DFT results

| crystal | symmetry | system | method | remark | result |
|---|---|---|---|---|---|
| tetragonal BiPd6Ti | P4/mmm, #123 | - | r2SCAN+rVV10 | - | net moment 0.00 μB per atom |
| (101)-oriented tetragonal Ga5PtTm surface | P4/mmm, #123 | - | r2SCAN | - | surface energy 1.02 J/m² |
| NiAs-type scandium monotelluride | - | - | r2SCAN+rVV10 | - | surface energy of the lowest termination of the easiest face 0.60 J/m²; work function of the lowest termination of the easiest face 3.83 eV |
| trigonal Ni2KS2 | P-3m1, #164 | - | r2SCAN | - | energy of formation -0.68 eV per atom |
| rhombohedral VIr7Mg8F48 | R-3, #148 | - | r2SCAN | - | energy of formation -2.60 eV per atom |
| triclinic Rh7Te10 | P-1, #2 | - | r2SCAN | - | net moment 0.00 μB per atom |
| Y5AuTe4 | I4/m | (100) surface | r2SCAN+rVV10 | - | surface energy 0.89 J/m² |
| Li2SrSnTe4 | I-42m | (001) surface | r2SCAN+rVV10 | - | surface energy 0.44 J/m² |
| Y5Ni2Bi | I4/mcm | - | r2SCAN | - | density 6.39 g/cm³; energy above competing phases 24 meV/atom; cohesive energy 4.50 eV/atom; states at Fermi level 0.85 per eV per atom |
| Sr7RhRu8F48 | P1 | - | r2SCAN | - | volume 13.3 Å³ per atom |
| YAl3C3 | P63/mmc | - | r2SCAN | - | bulk modulus 168 GPa |
| (10-10)-oriented rhombohedral zinc orthostannate surface | R-3, #148 | - | r2SCAN | - | surface energy 0.75 J/m² |
| LiNb18Ga11 | C2 | - | r2SCAN | - | volume 16.7 Å³ per atom |
| Be2Si2As3P | C2 | (30-1) surface | r2SCAN | on (30−1), next to As and Si | energy of H2's fragments side by side in r2SCAN -1.41 eV |
| hexagonal SnAg3Li3 | P63/m, #176 | - | r2SCAN+rVV10 | - | density 6.49 g/cm³; energy above competing phases 27 meV/atom; cohesive energy 2.78 eV/atom; states at Fermi level 0.28 per eV per atom |
| tetragonal Nb3P | P42/n, #86 | - | r2SCAN | - | energy of formation -0.73 eV per atom |
| CaSiP2 | I-42d | - | r2SCAN | - | energy of formation -0.79 eV per atom |
| tetragonal AgDySe2 | I41md, #109 | - | HSE06 | without spin-orbit coupling | complexity factor of the holes in HSE06 5.9; hole mass in HSE06, in the lightest direction 0.33 mₑ; hole mass in HSE06, in the heaviest direction 2.97 mₑ; least vertical distance from the holes' band to the next, near its edge, in HSE06 0.00 eV; assured complexity factor of the holes in HSE06 5.9; assured density-of-states mass of the holes in HSE06 1.54 mₑ |
| cubic PdP4F12 | I-43m, #217 | - | r2SCAN+rVV10 | - | net moment 0.00 μB per atom |
| Cs3(SeH)Se | P21/c | (101) surface | r2SCAN+rVV10 | - | surface energy 0.26 J/m² |
| Na2Te4O9 | P-1 | (010) surface | r2SCAN | - | ionization potential 6.26 eV |
| rhombohedral ZrAg2TeO6 | R-3, #148 | - | DD-r2SCANH with spin-orbit coupling | - | excess of the least direct gap over the band gap by DD-r2SCANH 0.11 eV |
| hexagonal GaMn6ZrSi5 | P-6m2, #187 | - | r2SCAN | - | largest atomic moment 2.28 μB; magnetisation 0.00 T; size of the spin polarisation at Fermi level 0.00 %; lead of parallel spins over the best other order -4 meV per magnetic atom |
| rhombohedral ZnYPO | R-3m, #166 | - | HSE06 | - | calculated band gap 2.07 eV |